DFT results

Compound, Case, Method, Remark, Result
amorphous SiO2 with 4.1 OH per nm², "reaction O-H* + MoCl5 → O-MoCl4* + HCl at a full inhibitor layer of trimethoxy(propyl)silane (bound by Si(nPr)(OMe)3 + H* → SiC5H13O2* + CH4O; 2.8 per nm²), less one molecule per cell,, 1.45 nm² cell, gas at 10 Pa", transition-state theory on optB88-vdW//r2SCAN+rVV10, not checked against measurements; one patch of a glass that a learned potential made; the slab has a lower form; with estimated vibrations, "log10 of the net rate per site in s⁻¹ at 250 °C, for this reaction in the absence of competing ones 1.8; log10 of the net rate per site in s⁻¹ at 400 °C, for this reaction in the absence of competing ones 1.2; log10 of the net rate per site in s⁻¹ at 550 °C, for this reaction in the absence of competing ones 0.8"
a-HfO2 with an OH site density of 6.7 sites/nm², "reaction Hf(NMe2)4 → HfC8H24N4(H)* (in which the surface's O-H bond parts, with what it took from the surface in brackets; Hf(NMe2)4 = tetrakis(dimethylamido)hafnium) at a full inhibitor layer of butanethiol (bound by BuSH + OH* → C4H9S* + H2O; 3.3 per nm²), less one molecule per cell,, 1.19 nm² supercell", ωB97M-V//r2SCAN+rVV10, "not checked against measurements; from a constrained structure, not a true saddle; one patch of a glass that a learned potential made", "E_TS relative to the separated reactants -1.18 eV; change in transition-state energy due to the inhibitor (inhibited − uninhibited, most favorable site on each) 1.46 eV"